Computed values

We ran DFT-PBEsol on Nb$_{4}$VC$_{2}$N$_{3}$ [Cm] (-2% biaxial strain parallel to (001)) and found that its mean atomic volume is 10 Å^3/atom.

When RuCoIr$_{2}$Si$_{8}$ [P2/m] (in the RuCoNi$_{2}$Si$_{8}$ lattice) is calculated with DFT (r2SCAN), the density of states N(E) averaged over approximately E$_{F}$ ± 0.4 eV is 0.317 states/eV per atom.

We ran SevenNet-0 (machine-learned potential) on Zr3Si3N8 [R-3m] and found that its single-crystal elastic constant C44 is 71.83 GPa.

When MnS [P6$_{3}$/mmc] (in the MnSe lattice) is calculated with DFT-PBE, the net magnetization is 2.4 μB per atom.